Calculated properties

Formula  Symmetry  System  Theory  Remark  Result
Ni4AgPdSn8  C2/m, no. 12  -  r²SCAN  -  volume 19.4 Å³ per atom
La2YRh4Sb3  P-4m2, no. 115  -  AM05  -  density of states within about 0.4 eV of the Fermi level 0.740 states/eV per atom
ScIr2Ga4  R-3m, no. 166  -  LDA  -  density of states within about 0.4 eV of the Fermi level 0.457 states/eV per atom
V2Al  I4/mmm  neutral V vacancy, 27-atom cell, Al-rich  PET-OMat-S (machine-learned potential)  -  formation energy 1.93 eV
TlBi2Cl7  P-1, no. 2  neutral vacant Cl site (site 5 of 7), 40-atom cell  HSE06  -  calculated widest gap near the Fermi level 2.640 eV; calculated gap between filled and empty levels 1.182 eV; net spin moment of the cell 1 μB; largest spin moment on one atom 0.343 μB
CaNiSi2  P6_3/mmc, no. 194  -  SevenNet-0 (machine-learned potential)  -  volume 17.5 Å³ per atom
V3Co7  C2/m  (100) surface, 12.4 Å film  PBEsol  doubtful  surface energy 3.00 J/m²
CaCu2Al (11-20)  R3m, no. 160  10.4 Å film  PBEsol  -  surface energy 1.22 J/m²
YCoGa  P-62m, no. 189  -  r²SCAN  -  lattice constant a 6.903 Å; lattice constant c 3.780 Å; density 6.948 g/cm³; mean distance to the nearest neighbour 2.653 Å; shortest distance between two atoms 2.527 Å
ordered In0.25Ga0.75  P4mm, no. 99  Mg replacing In, 1 in 8  PBEsol+D3  doubtful  density of states within about 0.4 eV of the Fermi level 0.387 states/eV per atom
V3RhPt4  Amm2  -  r²SCAN  -  density 15.20 g/cm³; mean distance to the nearest neighbour 2.670 Å; lattice constant a 4.384 Å; lattice constant b 5.408 Å; lattice constant c 9.546 Å; mean distance from Rh to its 12 nearest neighbours 2.710 Å
TiNb8  I4/mmm, no. 139  -  PBEsol  -  density of states within about 0.4 eV of the Fermi level 1.458 states/eV per atom
ordered Pb2CdTe1.5Se1.5  C2, no. 5  -  r²SCAN  -  density 7.615 g/cm³; mean distance to the nearest neighbour 2.931 Å; lattice constant a 7.669 Å; lattice constant b 13.27 Å; lattice constant c 7.648 Å; β of the conventional cell 110.3 °
CsCl-type RhIn  -  Cr replacing Rh, 1 in 16  TPSS  -  density of states within about 0.4 eV of the Fermi level 0.495 states/eV per atom; spin polarisation near the Fermi level 1.93 %; net spin moment of the cell 2.39 μB; largest spin moment on one atom 3.300 μB
CrRu3 (0001)  P6_3/mmc, no. 194  4.2 Å film  WC  doubtful: it includes the strain energy of another functional's geometry  surface energy 2.80 J/m²
Li2O (110)  P4_2/mnm, no. 136  12.1 Å film  HSE06  -  ionization energy 4.02 eV